First-principles data

harmonic transition-state theory on rev-vdW-DF2 gives SiF₃CH₃* dissociation into CH₃* and SiF₃* on Mo(110) (remark: this method missed its lab check on barriers; the saddle is mainly another motion than the bond's breaking) a log10 of the forward rate constant in s⁻¹ (200 °C) of 6.7, a log10 of the forward rate constant in s⁻¹ (300 °C) of 7.4, a log10 of the forward rate constant in s⁻¹ (400 °C) of 7.9, a log10 of the backward rate constant in s⁻¹ (300 °C, per site at unit coverages) of -1.2 and a log10 of the reaction probability per collision from the gas (300 °C) of -5.5.

PBEsol + Boltzmann transport with a constant mean free path predicts that CoBe12 (space group I4/mmm) (r2SCAN structure) (remark: the same calculation in r2SCAN missed its lab check) has an ordinary weak-field Hall coefficient at 295 K (negative if electron-like) (field along a) of 4.84 ×10⁻¹⁰ m³/C, an ordinary weak-field Hall coefficient at 295 K (negative if electron-like) (field along c) of -4.35 ×10⁻¹⁰ m³/C and an ordinary weak-field Hall coefficient at 295 K (negative if electron-like) (averaged over directions) of 1.77 ×10⁻¹⁰ m³/C.

DFT (LDA) predicts that anatase-phase TiO₂ with 1 Pb substituted for Ti and 1 O atom removed in a cell of 12 formula units (space group P1, lowest-energy configuration sampled, fully relaxed at zero pressure, a ≤ b in the parent anatase frame, single domain, strain held fixed, 0 K) (remark: the same calculation in r2SCAN+rVV10 missed its lab check; the anatase cell is partly reconstructed) has a mean static permittivity of 33.5, a static permittivity along a of 34.8, a static permittivity along b of 39.8 and a static permittivity along c of 25.9.

ωB97X-D3(BJ) gives gaseous GeOI (name: iodooxogermanium) a Ge-O distance of 1.642 Å, a Ge-I distance of 2.524 Å and a I-Ge-O angle of 121 degrees.